DFT results

Ga3Y (Pm-3m) by optB88-vdW -> atomic volume 20.0 Å³/atom
Al2Ga3P3Sb2 (Imm2) by r²SCAN+D3(BJ) -> atomic volume 23.2 Å³/atom
Al7Pt (Fm-3m) by DFT (LDA) -> atomic volume 15.1 Å³/atom
AgAuBa2Lu2Se2Te4 (Amm2) by DFT-PBEsol -> atomic volume 28.2 Å³/atom
MgMn2P2 (P-3m1) by DFT (r2SCAN) (remark: doubtful) -> atomic volume 15.8 Å³/atom
MgZnO2 (P-4m2) by DFT (r2SCAN) -> atomic volume 11.8 Å³/atom
BaYB2O6 (R-3) by OFR2 -> atomic volume 14.1 Å³/atom
Mg3La3Cu2AuZn3 (Imm2) by PET-OMat-S (machine-learned potential) -> atomic volume 21.8 Å³/atom
AgCo2Ni3 (P4/mmm), -1.5% biaxial strain in the (001) plane by DFT (r2SCAN) -> atomic volume 11.6 Å³/atom
NiTa5 (P-1) by DFT (r2SCAN) -> atomic volume 16.9 Å³/atom
CsF6ScZn (P312) by SevenNet-l3i5 (machine-learned potential) -> atomic volume 19.6 Å³/atom
AgBaMg (P4/nmm) by hybrid DFT (HSE06) -> atomic volume 32.9 Å³/atom